Simulation summary

formula  symmetry  system  theory  result
Hf2SnO6  P-3m1  -  PBEsol  wavenumber of the lowest-lying optical phonon at the Brillouin zone centre (negative if imaginary) 88.05 cm⁻¹
TiVCN  R3m  on the lattice of TiNbCN  PBEsol  avg. NN distance rNN 2.149 Å; mean V-site bond distance (CN = 6) 2.153 Å
Ca2Si2Se3Te3  Cm  -  PBEsol  enthalpy of formation -0.61 eV/atom
La3Ta2N3O4  I-4m2  -1.5% uniaxial strain along [110]  PBEsol  atomic volume 13.8 Å3/atom